First-principles data

Compound	Symmetry	Functional	Remark	r2SCAN SHC [ħ/e S/cm]	r2SCAN spin Hall conductivity with spin polarization parallel to the spin current [ħ/e S/cm]
La2BiTe3	#115	r2SCAN, intrinsic part, bands filled at 300 K	-	-156	261
MoOs3Al2	P-3m1	r2SCAN, intrinsic part, bands filled at 300 K	-	1	45
Lu2Hf2N3	C2/m	r2SCAN, intrinsic part, bands filled at 300 K	-	-400	223
LiSnBi2Sb	#166	r2SCAN, intrinsic part, bands filled at 300 K	-	313	126
LiTaNb2HO3	#123	r2SCAN, intrinsic part, bands filled at 300 K	without its moments	-645	107
PdAu2Po3Te3	P31m	r2SCAN, intrinsic part, bands filled at 300 K	-	291	126
Pd8Ge	#65	r2SCAN, intrinsic part, bands filled at 300 K	-	562	335
TaPo2Te3	Cmcm	r2SCAN, intrinsic part, bands filled at 300 K	-	146	264